Computed values

r²SCAN gives In<sub>4</sub>Mg<sub>2</sub>Ti (Cmmm) an energy of formation of -0.13 eV per atom.

r²SCAN predicts that CHf<sub>3</sub>Si (Cmcm) has an energy of formation of -0.87 eV per atom.

r²SCAN predicts that C<sub>5</sub>HfNb<sub>5</sub> (C2/m) has an energy of formation of -0.73 eV per atom.

r²SCAN predicts that Cd<sub>2</sub>S<sub>3</sub>Zn (Cmc2<sub>1</sub>) has an energy of formation of -0.86 eV per atom.

r²SCAN gives HfNa<sub>3</sub>NbO<sub>12</sub>Si<sub>3</sub> (Cc) an energy of formation of -2.93 eV per atom.

HSE06 gives LiBiPd2O4 (P4/nmm) an energy of formation of -1.06 eV per atom.

HSE06+D3 gives GaScTe<sub>3</sub> (Cmc2<sub>1</sub>) an energy of formation of -0.90 eV per atom.

r²SCAN gives Ti3V (Cmcm) an energy of formation of -0.01 eV per atom.

r²SCAN predicts that Sc3SbTe2 (Immm) has an energy of formation of -1.25 eV per atom.

r²SCAN predicts that La4C5Cl2 (C2/m) has an energy of formation of -1.04 eV per atom.

r²SCAN+rVV10 predicts that AlO<sub>5</sub>SrTa (C2/c) has an energy of formation of -3.36 eV per atom.

r²SCAN+U gives CaCuO<sub>8</sub>P<sub>2</sub>Sr (P-1) an energy of formation of -2.75 eV per atom.

HSE06 predicts that LiN<sub>3</sub>Si<sub>2</sub> (Cmc2<sub>1</sub>) has an energy of formation of -1.23 eV per atom.

r²SCAN predicts that Sc<sub>5</sub>Se<sub>4</sub> (I4/m) has an energy of formation of -1.51 eV per atom.

r²SCAN gives CaPdAlSi2 (I-4m2) an energy of formation of -0.66 eV per atom.

r²SCAN predicts that HgLaNi (Cmcm) has an energy of formation of -0.43 eV per atom.

r²SCAN+rVV10 gives In<sub>3</sub>Pt<sub>2</sub> (P-3m1) an energy of formation of -0.59 eV per atom.

r²SCAN gives EuCo9Si2 (I41/amd) an energy of formation of -0.14 eV per atom.

HSE06 predicts that kravtsovite (Ag<sub>2</sub>PdS) has an energy of formation of -0.25 eV per atom.

r²SCAN+rVV10 predicts that As<sub>4</sub>TeY<sub>5</sub> (Immm) has an energy of formation of -1.81 eV per atom.

r²SCAN predicts that MgMoN2 (P63/mmc) has an energy of formation of -1.04 eV per atom.

r²SCAN predicts that In<sub>4</sub>PtY (Cmcm) has an energy of formation of -0.60 eV per atom.

r²SCAN predicts that As<sub>2</sub>BKO<sub>8</sub>Sr (Cc) has an energy of formation of -2.12 eV per atom.

r²SCAN gives Cs<sub>2</sub>GeO<sub>12</sub>Te<sub>3</sub> (R-3m) an energy of formation of -1.43 eV per atom.

r²SCAN predicts that Co<sub>5</sub>Ga<sub>4</sub>Mn (R-3m) has an energy of formation of -0.21 eV per atom.

r²SCAN+D4 gives INbO<sub>2</sub> (Pnma) an energy of formation of -2.24 eV per atom.

r²SCAN predicts that C<sub>2</sub>MoTiV<sub>2</sub>Zn<sub>2</sub> (P3m1) has an energy of formation of -0.39 eV per atom.

r²SCAN+U gives K<sub>4</sub>Ni<sub>3</sub>O<sub>6</sub> (C2/m) (spin-paired calculation) an energy of formation of -1.26 eV per atom.

r²SCAN predicts that P<sub>4</sub>PbSiZn<sub>2</sub> (I-4) has an energy of formation of -0.23 eV per atom.

r²SCAN gives CaGeTe<sub>2</sub> (Pm) an energy of formation of -0.95 eV per atom.

r²SCAN+rVV10 predicts that Al<sub>2</sub>Lu<sub>4</sub>O<sub>9</sub> (P2<sub>1</sub>/c) has an energy of formation of -3.71 eV per atom.

r²SCAN+rVV10 gives NdNi₂Si₂ (I4/mmm, no. 139) an energy of formation of -0.84 eV per atom.